DFT results

HSE gives the (O(N)–O(N)) defect complex in wurtzite aluminum nitride (P63mc) (q = -1, S = 1/2, approximately C1 symmetry) (remark: this charge is never the stable one) a total net spin on aluminum atoms of 0.68 electrons, a total net spin on nitrogen atoms of 0.29 electrons and a total net spin on oxygen atoms of 0.03 electrons.